Co3Pd2Ni3 [No. 156], Ag substitutional on Ni (site 3 of 3), doped with 8.33% silver by PBEsol -> lattice constant a 2.579 Å, lattice constant c 16.46 Å, mean distance from the doped site to its 12 nearest neighbours 2.567 Å, change in volume per atom 1.671 %
Ni2AuSn [No. 139] by PET-OMat-S (machine-learned potential) -> energy of formation -0.11 eV per atom
Hf2ZrNi [Pnma], (100) surface, 8.8 Å film by WC -> work function 3.07 eV
Sc2Pd2Ge3 [No. 11], neutral missing Sc atom (12-fold site), 28-atom host supercell, chemical potentials taken from the elemental phases by r2SCAN -> defect formation energy 3.12 eV
BaPdO3 [No. 12] by HSE06 -> calculated smallest direct gap 3.545 eV
Sc2Co3Au4 [Fmmm] by BEEF-vdW -> density of states within about 0.4 eV of the Fermi level 0.725 states/eV per atom, spin polarisation near the Fermi level -35.88 %, largest spin moment on one atom 1.485 μB
(110)-oriented Ag2O3 surface [No. 43], 16.2 Å slab by r2SCAN -> mean distance to the nearest neighbour 1.983 Å, distance between the film's outermost nuclei 15.19 Å, shortest distance between two atoms 1.949 Å
ramsdellite TiO2 [Pnma], P substituting for Ti, 1 in 8 by PBEsol+DMFT -> largest lasting moment of a d shell in the paramagnet 0.896 μB, largest instantaneous moment of a d shell 1.390 μB
Mo6PtAl [No. 115], neutral missing Pt atom, 32-atom supercell by r2SCAN+SOC -> density of states within about 0.4 eV of the Fermi level 0.696 states/eV per atom
(010)-oriented In5NP3As surface [No. 8], 6.1 Å slab by r2SCAN -> electron affinity 4.21 eV
Sc2CoGa [No. 123], neutral missing Sc atom, 32-atom host supercell, chemical potentials taken from the elemental phases by r2SCAN -> defect formation energy 2.93 eV
Hf4AlC2Se [P-6m2], (11-20) surface, 6.6 Å film by HSE06 -> calculated band gap 0.00 eV
BaCF [C2/m], Si substituting for C, 1 in 8 by HSE06 -> calculated widest gap near the Fermi level 3.603 eV, calculated gap between filled and empty levels 3.603 eV
TiMoGe4 [No. 12], vanadium substitutional on Ti, site fraction 1/6 by PBEsol -> density of states within about 0.4 eV of the Fermi level 0.371 states/eV per atom
(10-10)-oriented MgSc2N surface [No. 194], 8.3 Å slab by PBEsol -> density of states within about 0.2 eV of the Fermi level 0.945 states/eV per atom
(010)-oriented GdSeO3Cl surface [No. 62], 7.0 Å slab by BEEF-vdW (remark: doubtful: it includes the strain energy of another functional's geometry) -> surface energy 0.37 J/m²